Calculated properties

r2SCAN, without spin-orbit coupling, averaged at 300 K, over all directions predicts that As2 Be1 (I4₁22) has an average hole effective mass of 0.24 m_0.
Boltzmann equation in r2SCAN gives Ca3 Ga2 N4 (C2/c) a ratio of coherence conductivity κc to total lattice thermal conductivity κL at room temperature (BTE with the r2SCAN functional) of 11.46 %, a ratio of κL in the most conductive direction to that in the least conductive at room temperature (Boltzmann transport, r²SCAN) of 1.40, a lattice thermal conductivity along the least conductive direction at room temperature (BTE, r2SCAN) of 4.07 W/m-K, a mean relative phonon linewidth at room temperature (r2SCAN) of 2.3 % and an average lattice thermal conductivity at room temperature from the Boltzmann transport equation with r2SCAN of 4.71 W/m-K.
r²SCAN gives Hf1 N2 Y1 (R3̄m) a current spin polarization P (majority minus minority) of 0.00 %, a ħω_p (minimum over directions) of 6.13 eV, a plasma frequency maximized over polarization directions of 6.84 eV, a ρ0λ of 12.1 10⁻¹⁶ Ω m², a (ρλ)_min (best transport axis) of 10.7 10⁻¹⁶ Ω m² and a (ρλ)_max (worst axis) of 12.9 10⁻¹⁶ Ω m².
r²SCAN predicts that an As2 Ni1 O6(101̄1) slab (P3̄1m) has a surface energy σ of 1.07 J/m².